Simulation summary

r2SCAN meta-GGA gives Mn₂Ge in P6₃/mmc an average DOS within approximately ±0.2 eV of the Fermi level of 0.434 states/eV per atom, a spin polarisation in the vicinity of the Fermi level of 14.05 % and a largest on-site spin moment of 3.136 μ_B.

v2-sregTM gives HfS₂Cl₂ in C2/m (remark: doubtful) an electron effective mass m* of 1.32 mₑ.